Si5 Ti3 (space group P-62m), constrained to the Sc₃Si₅ lattice
functional: LAK
density of states within about 0.2 eV of the Fermi energy: 0.716 states/eV per atom

Ag1 Hf1 Zn1 (space group P-6m2)
functional: hybrid DFT (HSE06)
density of states within about 0.2 eV of the Fermi energy: 0.469 states/eV per atom
⟨vF⟩: 5.411 10⁵ m/s

C3 Ge1 Si3 Sn1 (space group Pmm2)
functional: r2SCAN+rVV10
density of states within about 0.2 eV of the Fermi energy: 0.159 states/eV per atom

ZrPd2Cu (space group I4/mmm), on the lattice of ZrPd2Au
functional: AM05
density of states within about 0.2 eV of the Fermi energy: 0.414 states/eV per atom
⟨vF⟩: 4.967 10⁵ m/s

Cd1 Ge2 P4 Sn1 (space group I-4), constrained to the CdZnGe₂P₄ lattice
functional: DFT (PBEsol)
density of states within about 0.2 eV of the Fermi energy: 0.570 states/eV per atom

Ag1 Sc1 Sn1 (space group F-43m)
functional: hybrid DFT (HSE06)
density of states within about 0.2 eV of the Fermi energy: 0.092 states/eV per atom

Co1 Mn1 Ni1 Pt1 (space group Pmmm), -1.5% equibiaxial strain in (001)
functional: DFT (PBEsol)
density of states within about 0.2 eV of the Fermi energy: 1.103 states/eV per atom
⟨vF⟩: 2.734 10⁵ m/s
degree of spin polarisation around EF: 37.72 %
maximum site-projected spin moment: 2.809 μB
strain energy: 6.120 meV atom⁻¹
average in-plane stress (tensile positive): -5.636 GPa

Mo3 N4 W1 (space group P-6m2), +0.8% strain applied along the [11-20] axis
functional: revTPSS
density of states within about 0.2 eV of the Fermi energy: 0.517 states/eV per atom

HfTaNb (space group I4mm)
functional: DFT (PBEsol)
density of states within about 0.2 eV of the Fermi energy: 1.369 states/eV per atom
⟨vF⟩: 3.637 10⁵ m/s
polycrystalline shear modulus in the Voigt-Reuss-Hill approximation: 48.52 GPa
Hill-averaged Young's modulus: 131.4 GPa
C11: 228.5 GPa
C12: 103.9 GPa

Al3 Cu2 Sc2 Zn1 Zr1 (space group Amm2)
functional: DFT (LDA)
density of states within about 0.2 eV of the Fermi energy: 0.602 states/eV per atom

Ti2AlSn (space group I-4m2)
functional: DFT (LDA)
density of states within about 0.2 eV of the Fermi energy: 0.654 states/eV per atom
⟨vF⟩: 3.309 10⁵ m/s

Al1 Cu1 Ni1 Pd1 (space group I-4m2)
functional: DFT (PBEsol)
density of states within about 0.2 eV of the Fermi energy: 0.281 states/eV per atom
⟨vF⟩: 8.106 10⁵ m/s
polycrystalline shear modulus in the Voigt-Reuss-Hill approximation: 69.44 GPa
Hill-averaged Young's modulus: 185.0 GPa
C11: 251.3 GPa
C12: 136.8 GPa